Simulation summary

Q: What does EAM (force field) give for Ag$_3$Ni in I4/mmm?
A: The volume per atom is 15.9 Å³ per atom.

Q: What does HISS give for monoclinic Cu$_2$GeS$_3$ (-1.5% (001) biaxial strain)?
A: The volume per atom is 18.0 Å³ per atom.

Task: estimate the MACE-MPA-0 (machine-learned potential) result for SnGeSi in P$\bar{1}$.
Answer: volume per atom 25.6 Å³ per atom

Task: estimate the LDA result for YLaSbSe in P2/m.
Answer: volume per atom 27.7 Å³ per atom

Q: What does HSE06 give for GaAu$_2$Y$_2$ in Cmmm?
A: The volume per atom is 22.3 Å³ per atom.

Q: What does HSE06 give for TaTi$_2$CN$_2$ in Imm2?
A: The volume per atom is 10.0 Å³ per atom.

Q: What does r2SCAN give for ordered Mg$_{0.5}$Zn$_{0.5}$S in Pmc2$_1$?
A: The volume per atom is 21.1 Å³ per atom.

Q: What does r2SCAN+SOC give for RuNb$_3$CN$_2$ in Imm2?
A: The volume per atom is 11.7 Å³ per atom.

Task: estimate the r2SCAN result for ordered In$_{0.6}$Ga$_{0.4}$N in R3m.
Answer: volume per atom 13.9 Å³ per atom

Q: What does AM05 give for Hg$_2$CdSe$_3$ in Cmc2$_1$?
A: The volume per atom is 28.6 Å³ per atom.

Q: What does PET-MAD-S 1.6 (machine-learned potential) give for In2CuAgTe4 in No. 82 (4 GPa)?
A: The volume per atom is 29.8 Å³ per atom.

Task: estimate the PET-OMAD-S+D3(BJ) (machine-learned potential) result for 1T-SnS$_2$ (uniaxial strain ε = -1% along [1$\bar{1}$00]).
Answer: volume per atom 20.9 Å³ per atom